Simulation summary

TiRh5Ga2 (space group I4/mmm) / DFT (r2SCAN) / number of electrons in occupied 4p states per Ga atom: 2.1 / centroid of the occupied Ga 4p PDOS (E_F = 0): -4.53 eV
Au7Zn2Ga2 (space group C2/m) / DFT (r2SCAN) / number of electrons in occupied 4p states per Ga atom: 2.4 / centroid of the occupied Ga 4p PDOS (E_F = 0): -3.93 eV
Ag5Ga4Sn (space group C2/m, monoclinic) / DFT (r2SCAN) / number of electrons in occupied 4d states per Ag atom: 9.8 / centroid of the occupied Ag 4d PDOS (E_F = 0): -5.22 eV / number of electrons in occupied 4s states per Ga atom: 1.4 / centroid of the occupied Ga 4s PDOS (E_F = 0): -5.88 eV / number of electrons in occupied 4p states per Ga atom: 2.2 / centroid of the occupied Ga 4p PDOS (E_F = 0): -3.74 eV
CuHfSn2S5 (space group Cmc21, orthorhombic) / DFT (r2SCAN) / number of electrons in occupied 3p states per S atom: 4.6 / centroid of the occupied S 3p PDOS (E_F = 0): -2.96 eV
Nb6CrRh (space group I4/mmm, tetragonal) / DFT (r2SCAN) / number of electrons in occupied 4d states per Nb atom: 4.2 / centroid of the occupied Nb 4d PDOS (E_F = 0): -2.10 eV / number of electrons in occupied 3d states per Cr atom: 5.2 / centroid of the occupied Cr 3d PDOS (E_F = 0): -1.39 eV / number of electrons in occupied 4d states per Rh atom: 8.1 / centroid of the occupied Rh 4d PDOS (E_F = 0): -3.61 eV
VFe6Rh (space group P4/mmm, tetragonal) / DFT (r2SCAN) / number of electrons in occupied 3d states per V atom: 3.9 / centroid of the occupied V 3d PDOS (E_F = 0): -2.57 eV / number of electrons in occupied 3d states per Fe atom: 6.7 / centroid of the occupied Fe 3d PDOS (E_F = 0): -2.75 eV / number of electrons in occupied 4d states per Rh atom: 8.4 / centroid of the occupied Rh 4d PDOS (E_F = 0): -3.33 eV
Sc3RuGa2AlGe2 (space group Amm2, orthorhombic) / DFT (r2SCAN) / number of electrons in occupied 4p states per Ge atom: 3.2 / centroid of the occupied Ge 4p PDOS (E_F = 0): -3.20 eV
Ba3Cu4Si4 (space group C2/m) / DFT (r2SCAN) / number of electrons in occupied 5p states per Ba atom: 6.0 / centroid of the occupied Ba 5p PDOS (E_F = 0): -13.20 eV / number of electrons in occupied 3d states per Cu atom: 9.7 / centroid of the occupied Cu 3d PDOS (E_F = 0): -3.07 eV / number of electrons in occupied 3p states per Si atom: 3.6 / centroid of the occupied Si 3p PDOS (E_F = 0): -2.17 eV
CsCr3S5 (space group C2/m, monoclinic) / DFT (r2SCAN) / number of electrons in occupied 5p states per Cs atom: 5.9 / DOS-weighted average of E − E_VBM over occupied Cs 5p states: -8.59 eV / number of electrons in occupied 3d states per Cr atom: 4.7 / DOS-weighted average of E − E_VBM over occupied Cr 3d states: -2.21 eV / number of electrons in occupied 3p states per S atom: 4.8 / DOS-weighted average of E − E_VBM over occupied S 3p states: -2.89 eV
LaHf4N6 (space group Cmcm, orthorhombic) / DFT (r2SCAN) / number of electrons in occupied 2p states per N atom: 4.1 / centroid of the occupied N 2p PDOS (E_F = 0): -4.62 eV
Zr3Co2AuAl3 (space group P-62m, hexagonal) / DFT (r2SCAN) / number of electrons in occupied 3p states per Al atom: 2.4 / centroid of the occupied Al 3p PDOS (E_F = 0): -3.03 eV
Rb2Bi2PaS6 (space group C2/m, monoclinic) / r2SCAN+rVV10 / number of electrons in occupied 4p states per Rb atom: 6.0 / DOS-weighted average of E − E_VBM over occupied Rb 4p states: -12.14 eV / number of electrons in occupied 6s states per Bi atom: 2.0 / DOS-weighted average of E − E_VBM over occupied Bi 6s states: -11.26 eV / number of electrons in occupied 6p states per Bi atom: 2.1 / number of electrons in occupied 6d states per Pa atom: 2.4
Tb5Tl3 (space group I4/mcm, tetragonal) / DFT (r2SCAN) / number of electrons in occupied 5d states per Tb atom: 2.0 / centroid of the occupied Tb 5d PDOS (E_F = 0): -1.51 eV / number of electrons in occupied 6s states per Tl atom: 1.3 / centroid of the occupied Tl 6s PDOS (E_F = 0): -6.83 eV / number of electrons in occupied 6p states per Tl atom: 2.5 / centroid of the occupied Tl 6p PDOS (E_F = 0): -1.52 eV
SmF3 (space group Pnma, orthorhombic) / DFT (r2SCAN) / number of electrons in occupied 5d states per Sm atom: 0.9 / DOS-weighted average of E − E_VBM over occupied Sm 5d states: -2.22 eV / number of electrons in occupied 2p states per F atom: 5.6 / DOS-weighted average of E − E_VBM over occupied F 2p states: -1.34 eV
Sc5MoN6 (space group C2/m) / DFT (r2SCAN) / number of electrons in occupied 3d states per Sc atom: 1.4 / centroid of the occupied Sc 3d PDOS (E_F = 0): -3.68 eV / number of electrons in occupied 4d states per Mo atom: 4.3 / centroid of the occupied Mo 4d PDOS (E_F = 0): -3.29 eV / number of electrons in occupied 2p states per N atom: 4.2 / centroid of the occupied N 2p PDOS (E_F = 0): -3.81 eV
TaNb2C2 (space group Immm, orthorhombic) / DFT (r2SCAN) / number of electrons in occupied 5d states per Ta atom: 3.8 / centroid of the occupied Ta 5d PDOS (E_F = 0): -3.18 eV / number of electrons in occupied 4d states per Nb atom: 4.0 / centroid of the occupied Nb 4d PDOS (E_F = 0): -3.26 eV / number of electrons in occupied 2p states per C atom: 3.2 / centroid of the occupied C 2p PDOS (E_F = 0): -4.48 eV
Ag2PO4 (space group I4/mmm) / DFT (r2SCAN) / number of electrons in occupied 4d states per Ag atom: 9.7 / centroid of the occupied Ag 4d PDOS (E_F = 0): -2.72 eV / number of electrons in occupied 3p states per P atom: 1.0 / centroid of the occupied P 3p PDOS (E_F = 0): -5.95 eV / number of electrons in occupied 2p states per O atom: 5.0 / centroid of the occupied O 2p PDOS (E_F = 0): -3.95 eV
Cs3NdCr3O12 (space group C2/c, monoclinic) / DFT (r2SCAN) / number of electrons in occupied 2p states per O atom: 4.7 / DOS-weighted average of E − E_VBM over occupied O 2p states: -1.90 eV
YSc2SnB (space group P4/mmm, tetragonal) / DFT (r2SCAN) / number of electrons in occupied 5p states per Sn atom: 3.4 / centroid of the occupied Sn 5p PDOS (E_F = 0): -1.95 eV / number of electrons in occupied 2p states per B atom: 2.8 / centroid of the occupied B 2p PDOS (E_F = 0): -1.40 eV
In5GaSn4 (space group P4/mmm, tetragonal) / DFT (r2SCAN) / number of electrons in occupied 5s states per In atom: 1.3 / centroid of the occupied In 5s PDOS (E_F = 0): -4.55 eV / number of electrons in occupied 5p states per In atom: 1.7 / centroid of the occupied In 5p PDOS (E_F = 0): -3.96 eV / number of electrons in occupied 4s states per Ga atom: 1.4 / centroid of the occupied Ga 4s PDOS (E_F = 0): -5.10 eV
Ba2B2O5 (space group P21/c) / DFT (r2SCAN) / number of electrons in occupied 5p states per Ba atom: 5.9 / DOS-weighted average of E − E_VBM over occupied Ba 5p states: -10.47 eV / number of electrons in occupied 2p states per B atom: 1.1 / DOS-weighted average of E − E_VBM over occupied B 2p states: -4.09 eV / number of electrons in occupied 2p states per O atom: 5.1 / DOS-weighted average of E − E_VBM over occupied O 2p states: -2.28 eV
Y2FeNi3Ge4 (space group P-4m2, tetragonal) / DFT (r2SCAN) / number of electrons in occupied 4d states per Y atom: 2.2 / centroid of the occupied Y 4d PDOS (E_F = 0): -2.82 eV / number of electrons in occupied 3d states per Fe atom: 6.7 / centroid of the occupied Fe 3d PDOS (E_F = 0): -2.63 eV / number of electrons in occupied 3d states per Ni atom: 8.9 / centroid of the occupied Ni 3d PDOS (E_F = 0): -2.17 eV
Y3AgGa2 (space group P-3m1, trigonal) / DFT (r2SCAN) / number of electrons in occupied 4p states per Ga atom: 2.4 / centroid of the occupied Ga 4p PDOS (E_F = 0): -1.89 eV
Mg5Sn2Si2 (space group Cmce, orthorhombic) / DFT (r2SCAN) / number of electrons in occupied 5s states per Sn atom: 1.8 / centroid of the occupied Sn 5s PDOS (E_F = 0): -7.32 eV / number of electrons in occupied 5p states per Sn atom: 3.4 / centroid of the occupied Sn 5p PDOS (E_F = 0): -2.69 eV / number of electrons in occupied 3p states per Si atom: 4.0 / centroid of the occupied Si 3p PDOS (E_F = 0): -3.26 eV
Ca2YGaTe5 (space group Cmc21) / r2SCAN+rVV10 / number of electrons in occupied 4d states per Y atom: 1.9 / number of electrons in occupied 4s states per Ga atom: 1.1 / DOS-weighted average of E − E_VBM over occupied Ga 4s states: -7.06 eV / number of electrons in occupied 4p states per Ga atom: 2.0 / number of electrons in occupied 5s states per Te atom: 1.8 / DOS-weighted average of E − E_VBM over occupied Te 5s states: -10.54 eV
Ce2HTe2F (space group P-6m2, hexagonal) / DFT (r2SCAN) / number of electrons in occupied 5s states per Te atom: 1.6 / DOS-weighted average of E − E_VBM over occupied Te 5s states: -10.99 eV / number of electrons in occupied 5p states per Te atom: 4.5 / DOS-weighted average of E − E_VBM over occupied Te 5p states: -2.46 eV / number of electrons in occupied 2p states per F atom: 5.5 / DOS-weighted average of E − E_VBM over occupied F 2p states: -6.82 eV
C8H24MnN2Se10Sn4 (space group I-4, tetragonal) / r2SCAN+rVV10 / number of electrons in occupied 4p states per Se atom: 4.6 / DOS-weighted average of E − E_VBM over occupied Se 4p states: -2.27 eV
Ba2Ag5Zn5 (space group Pmmm, orthorhombic) / DFT (r2SCAN) / number of electrons in occupied 5p states per Ba atom: 6.0 / centroid of the occupied Ba 5p PDOS (E_F = 0): -13.74 eV / number of electrons in occupied 4d states per Ag atom: 9.9 / centroid of the occupied Ag 4d PDOS (E_F = 0): -5.07 eV / number of electrons in occupied 3d states per Zn atom: 10 / centroid of the occupied Zn 3d PDOS (E_F = 0): -7.47 eV
Sr2Au4Zn3Ga (space group P-4m2, tetragonal) / DFT (r2SCAN) / number of electrons in occupied 5d states per Au atom: 9.8 / centroid of the occupied Au 5d PDOS (E_F = 0): -4.88 eV / number of electrons in occupied 3d states per Zn atom: 10 / centroid of the occupied Zn 3d PDOS (E_F = 0): -7.54 eV / number of electrons in occupied 4s states per Ga atom: 1.6 / centroid of the occupied Ga 4s PDOS (E_F = 0): -6.24 eV
Gd2Si2O7 (space group P21/c) / DFT (r2SCAN) / number of electrons in occupied 5d states per Gd atom: 1.1 / DOS-weighted average of E − E_VBM over occupied Gd 5d states: -2.95 eV / number of electrons in occupied 4f states per Gd atom: 7.1 / DOS-weighted average of E − E_VBM over occupied Gd 4f states: -2.51 eV / number of electrons in occupied 3p states per Si atom: 0.9 / DOS-weighted average of E − E_VBM over occupied Si 3p states: -4.18 eV
C2H7CuNO6P2 (space group P21/c) / r2SCAN+rVV10 / number of electrons in occupied 2p states per N atom: 3.7 / DOS-weighted average of E − E_VBM over occupied N 2p states: -5.65 eV / number of electrons in occupied 1s states per H atom: 0.6 / DOS-weighted average of E − E_VBM over occupied H 1s states: -6.53 eV / number of electrons in occupied 3d states per Cu atom: 9.2 / DOS-weighted average of E − E_VBM over occupied Cu 3d states: -1.80 eV
CaAuInAl (space group C2/m, monoclinic) / DFT (r2SCAN) / number of electrons in occupied 5d states per Au atom: 9.6 / centroid of the occupied Au 5d PDOS (E_F = 0): -5.44 eV / number of electrons in occupied 5s states per In atom: 1.3 / centroid of the occupied In 5s PDOS (E_F = 0): -5.81 eV / number of electrons in occupied 5p states per In atom: 2.5 / centroid of the occupied In 5p PDOS (E_F = 0): -2.91 eV